Simulation summary

Within PW91, a freestanding sheet of W₂S₃Se (uniaxial strain of +1% parallel to the shortest primitive vector) (remark: doubtful) is found to have an electron affinity χ of 3.61 eV. Within GGA-PBEsol, a freestanding sheet of In₄Se₃S (under an in-plane biaxial strain of +2.4%) (remark: doubtful) is found to have an electron affinity χ of 4.75 eV. Within GGA-PBE, a sheet of VSeTe (remark: doubtful) is found to have an electron affinity χ of 5.23 eV. Within GGA-PBEsol, a sheet of HfZrSn2S8 (on the lattice of HfZrSn2Se8) is found to have an electron affinity χ of 6.32 eV. Within GGA-PBEsol, a freestanding sheet of molybdenum diselenide (under an in-plane biaxial strain of +1.5%) is found to have an electron affinity χ of 4.00 eV. A freestanding sheet of ScSbSeTe₂ was studied in HSE, where its electron affinity χ equals 4.00 eV. A freestanding sheet of Ga₂TeSe was studied in HSE (remark: doubtful), where its electron affinity χ equals 3.75 eV. Within PW91, a sheet of GaSe (+1% uniaxial strain along a shortest lattice vector) is found to have an electron affinity χ of 4.14 eV. A freestanding sheet of antimony sulfide (ε = +4.8% along the shortest lattice translation, zero transverse strain) was studied in GGA-PBE, where its electron affinity χ equals 5.58 eV. A freestanding sheet of bismuth(III) sulfide (under an in-plane biaxial strain of -1%) was studied in PBEsol+D3(BJ), where its electron affinity χ equals 4.29 eV. A freestanding sheet of InGaSe₂ was studied in revPBE (remark: doubtful), where its electron affinity χ equals 4.29 eV. A freestanding sheet of lanthanum chloride was studied in PW91, where its electron affinity χ equals 3.66 eV. Within r²SCAN, a freestanding sheet of W₂MoS₆ (uniaxial strain of +4.8% parallel to the shortest primitive vector) is found to have an electron affinity χ of 4.31 eV. A freestanding sheet of SnPt₃S₂Se₆ (uniaxial strain of -1.6% parallel to the shortest primitive vector) was studied in RPBE, where its electron affinity χ equals 4.31 eV. A freestanding sheet of cadmium chloride (uniaxial strain of +3% in the sheet plane, transverse to the shortest primitive vector) was studied in revTPSS, where its electron affinity χ equals 3.91 eV. Within PBEsol+SOC, a sheet of Zn2NBr (-2% biaxial strain in its plane) (remark: doubtful) is found to have an electron affinity χ of 3.57 eV. A sheet of SnSe2 was studied in r²SCAN, where its electron affinity χ equals 5.24 eV. Within GGA-PBEsol, a freestanding sheet of chromium oxybromide is found to have an electron affinity χ of 4.72 eV. A sheet of Ge2SbAlS5 was studied in GGA-PBE (remark: doubtful), where its electron affinity χ equals 4.11 eV. A freestanding sheet of gallium telluride (cell parameters taken from GaSe) was studied in PBEsol+D3, where its electron affinity χ equals 3.46 eV. A sheet of Pt3S3Te2Se (+1% biaxial strain in its plane) was studied in HSE (remark: doubtful), where its electron affinity χ equals 3.70 eV. Within MS2, a sheet of W3S4Se2 (remark: doubtful) is found to have an electron affinity χ of 3.45 eV. A freestanding sheet of GeSb₂SeTe₃ (ε = +1% along the shortest lattice translation, zero transverse strain) was studied in GGA-PBEsol (remark: doubtful), where its electron affinity χ equals 4.88 eV. A freestanding sheet of WSeTe was studied in GGA-PBE, where its electron affinity χ equals 3.62 eV. Within GGA-PBEsol, a sheet of WMoS4 (+2% uniaxial strain in its plane, at right angles to a shortest lattice vector, other dimensions held) is found to have an electron affinity χ of 4.19 eV. A sheet of Sb4S3SeTe2 (+4% uniaxial strain along a shortest lattice vector, other dimensions held) was studied in HSE (remark: doubtful), where its electron affinity χ equals 4.75 eV. Within GGA-PBEsol, a freestanding sheet of manganese bromide (under an in-plane biaxial strain of +1%) is found to have an electron affinity χ of 4.45 eV. A sheet of PbI2 was studied in PBE+D3, where its electron affinity χ equals 3.83 eV. Within GGA-PBE, a sheet of CdO (on the lattice of SnO) is found to have an electron affinity χ of 4.88 eV. Within PBE+SOC, a sheet of InS (-0.75% uniaxial strain in its plane, at right angles to a shortest lattice vector) is found to have an electron affinity χ of 4.07 eV. A freestanding sheet of Ge₂TeSe (ε = +2% along the shortest lattice translation, zero transverse strain) was studied in LDA (remark: doubtful: the k-points may have missed a band edge, or a crossing of bands), where its electron affinity χ equals 3.90 eV. Within GGA-PBEsol, a freestanding sheet of WMoSe₃Te (uniaxial strain of -1.5% parallel to the shortest primitive vector) (remark: doubtful) is found to have an electron affinity χ of 3.96 eV.